1. SrS2O (Aea2, #41): LAK (remark: doubtful: the cell and its end members may not have kept one structure) mixing energy relative to SrS3 and SrO3 in the Aea2 structure 95.47 meV per atom